Calculated properties

Compound & System & Theory & Remark & Average Bader charge per cation in cation layer 1 from the P+ surface [e] & Average Bader charge per cation in cation layer 2 from the P+ surface [e] & Average Bader charge per cation in cation layer 3 from the P+ surface [e] & Average Bader charge per cation in cation layer 4 from the P+ surface [e] & Average Bader charge per cation in cation layer 5 from the P+ surface [e] \\
\hline
Pca2_1 ZrO$_2$ (111) slab in vacuum (5 cation layers) & polar axis c, with 1 × (O²⁻ added on the positive face and O²⁻ taken off on the negative face) per 46 Å² cell & r²SCAN+rVV10 & not checked against measurements & 2.63 & 2.68 & 2.68 & 2.68 & 2.64 \\